Computed values

tetragonal ZrAg2Zn (space group P4mm, tetragonal); r2SCAN; distance between the nearest silver and zinc atoms: 2.70 Å; shortest Ag–Ag bond length: 2.86 Å; distance between the nearest zirconium and zinc atoms: 2.87 Å
triclinic ScZrV2O6 (space group P1, triclinic); r2SCAN+U shifted to the HSE06 gap; n(0): 2.36; high-frequency dielectric constant ε_∞: 5.56; n(589 nm): 2.40; Δn (long-wavelength limit): 0.276; birefringence value (Δn) at λ = 589 nm: 2.396; direct optical absorption onset E_onset at 1 μm⁻¹: 1.80 eV
tetragonal Cr2Pt8P (space group P4/mmm, tetragonal); r2SCAN; colour parameter L*: 82; a*: 2; CIE 1976 b* coordinate: -2; C*_ab: 3
tetragonal tin ditelluride (space group I4/mmm, tetragonal); r2SCAN+rVV10; average Sn Bader charge: 0.73 e; average Te Bader charge: -0.36 e
tetragonal Ag2SiAs2 (space group I-42d, tetragonal); r2SCAN shifted to the HSE06 gap; n(0): 3.66; high-frequency dielectric constant ε_∞: 13.4; n(589 nm): 4.63; Δn (long-wavelength limit): 0.050; birefringence value (Δn) at λ = 589 nm: 0.102; direct optical absorption onset E_onset at 1 μm⁻¹: 1.16 eV
tetragonal Nb2Rh9Ga (space group P4/mmm, tetragonal); r2SCAN; abs. cross section per particle volume (small sphere in water, 400–700 nm): 7.1 μm²/μm³; abs. cross section per particle volume (small sphere in water, 700–1350 nm): 2.9 μm²/μm³
monoclinic HgPoCl (space group C2/m, monoclinic); HSE06; calculated minimum vertical gap between the valence and conduction bands: 0.87 eV; calculated band gap with SOC: 0.55 eV; calculated lowest direct energy gap with spin–orbit effects: 0.75 eV
monoclinic Co(VO)2(PO4)2 (space group P2_1/c, monoclinic); r2SCAN+U; pressure derivative of the band gap: -21.4 meV/GPa; calculated band gap volume deformation potential: 2.17 eV; calculated direct-gap volume deformation potential a_V: 2.11 eV; volume dependence of the magnetic moment, ∂ln m/∂ln V: 0.10; bulk modulus B: 101 GPa
triclinic (NH4)2Nd2(CO3)(C2O4)3·2H2O (space group P-1, triclinic); r2SCAN+rVV10; hole effective mass along [01−1]: 1.5 m_e; m_h* at 21° from [1−10]: 9.7 m_e
PbMgI4 (space group C2/m); r2SCAN+rVV10 shifted to the HSE06 gap; index of refraction at 17° to the a-axis for a wavelength of 589 nm: 2.34; b-axis refractive index at 589 nm: 2.42; 589 nm refractive index for polarization 11° off the c-axis: 2.51
Na2ErPuO6 (space group R-3); r2SCAN; m*_DOS (electrons): 9.9 m_e; electron effective density of states (Nc) at 300 K: 7.8e+20 per cm³; ΔE to next CB (same spin): 0.00 eV; effective mass (holes): 3.2 m_e; m_dh*: 9.4 m_e; effective valence band density of states (300 K): 7.3e+20 per cm³
tetragonal Ca4AuBiO (space group I4mm, tetragonal); r2SCAN+rVV10; Ca 3d partial density of states at the Fermi level per eV per Ca atom: 0.22; Au 5d partial density of states at the Fermi level per eV per Au atom: 0.010; Bi 6s partial density of states at the Fermi level per eV per Bi atom: 0.014; Bi 6p partial density of states at the Fermi level per eV per Bi atom: 0.066; O 2p partial density of states at the Fermi level per eV per O atom: 0.015